Fe in No. 229, sheared along [100] on (001), cell otherwise free to relax by DFT (PBEsol) => strain energy (at 18.4% shear strain) 143.2 meV/atom, strain energy (at 18.8% shear strain) 149.5 meV/atom, strain energy (at 19.2% shear strain) 156.1 meV/atom
Ta(NMe2)5 adsorbed on amorphous InGaZnO4 with 6.9 OH per nm², coverage 0.86 per nm², reacted: TaC10H31N5 (with H from the surface, on Ga and O) by HSE06-D3//r2SCAN+rVV10 (remark: not checked against measurements; one small patch, and a learned potential made the glass; the surface is metastable, as it has a lower form; other products may be lower) => reactive adsorption energy from the gas (negative if exothermic) -1.80 eV
gas-phase dissociative ionization e⁻ + Mo(EtCp)(CO)(NO) → Mo(EtCp)(NO)⁺ + CO + 2 e⁻ by B2GP-PLYP-D3(BJ)//ωB97X-D3(BJ) (remark: not checked against measurements; the double hybrid and the other functionals disagree) => thermochemical threshold energy at 0 K 9.34 eV
free-standing ZrO$_2$ slab (parent phase: polar orthorhombic Pca21, orientation: (111), cation layers: 2), polar c axis, OH⁻ groups added to the positive face and H⁺ ions to the negative face, 1 of each per 46 Å² surface cell by r2SCAN+rVV10 (remark: not checked against measurements) => mean bond length in cation layer 1 (counted from the polarization's positive face) 2.146 Å, mean bond length in cation layer 2 (counted from the polarization's positive face) 2.124 Å